Simulation summary

According to r2SCAN+rVV10, Cu<sub>3</sub>NbSe<sub>4</sub> (110) covered by TiIr<sub>3</sub> (110), coincidence cell 2 has a shortest interatomic distance across the interface of 2.39 Å and a dipole-induced potential shift at the interface of -1.34 eV. According to r2SCAN+rVV10, RbTbSe<sub>2</sub> (10-14) covered by Al (100), coincidence cell 2 has a shortest interatomic distance across the interface of 2.60 Å and a dipole-induced potential shift at the interface of 1.17 eV. According to r2SCAN+rVV10, Fm-3m ScSb(100) on P3121 BaZnO2(01-12) has a shortest interatomic distance across the interface of 1.93 Å and a dipole-induced potential shift at the interface of 1.39 eV. According to r2SCAN+rVV10, BP (111)B covered by hexagonal La (0001) has a shortest interatomic distance across the interface of 2.98 Å and a dipole-induced potential shift at the interface of -1.58 eV. At the r2SCAN+rVV10 level, Si<sub>2</sub>N<sub>2</sub>O (010) covered by TiSi<sub>2</sub> (111) (Fddd), coincidence cell 2 shows a shortest interatomic distance across the interface of 1.73 Å and a dipole-induced potential shift at the interface of -0.694 eV. According to r2SCAN+rVV10, Y<sub>2</sub>O<sub>3</sub> (110) covered by NiAs (10-10) has a shortest interatomic distance across the interface of 1.85 Å and a dipole-induced potential shift at the interface of 2.24 eV. At the r2SCAN+rVV10 level, Bi<sub>2</sub>Te<sub>3</sub> (0001) covered by Pb (111) shows a shortest interatomic distance across the interface of 3.37 Å and a dipole-induced potential shift at the interface of -0.394 eV. At the r2SCAN+rVV10 level, Ba<sub>2</sub>NF (10-14) covered by Ag (100) shows a shortest interatomic distance across the interface of 2.31 Å and a dipole-induced potential shift at the interface of 2.47 eV.